{"formula": "CoNiCu2", "sg": "R3m", "case": "neutral Cu-on-Ni antisite, 36-atom cell, from the pure elements", "xc": "SOGGA", "remark": "doubtful: it includes the strain energy of another functional's geometry", "energy of formation [eV]": 0.19}
{"formula": "CaLaAsSe (112̄0)", "sg": "R3m", "case": "6.4 Å film", "xc": "HSE06", "electron affinity [eV]": 2.93}
{"formula": "RbK₂H₂F (001)", "sg": "I4/mmm", "case": "8.4 Å film", "xc": "HSE06", "surface formation energy [J/m^2]": 0.15}
{"formula": "BeZnHg₃Te₅", "sg": "P1", "xc": "HSEsol", "theoretical E_gap [eV]": 0.97}